Simulation summary

ordered Si$_{0.5}$Ge$_{0.5}$ (No. 69), -1% biaxial strain parallel to (001) by PBEsol -> energy difference ΔE with respect to the unstrained lattice 1.882 meV per atom, avg. in-plane stress (+ = tension) -1.371 GPa
ordered In$_{0.8}$Ga$_{0.2}$P$_{0.4}$Sb$_{0.6}$ (No. 160), -2% biaxial strain parallel to (0001) by r2SCAN -> energy difference ΔE with respect to the unstrained lattice 8.590 meV per atom, avg. in-plane stress (+ = tension) -2.373 GPa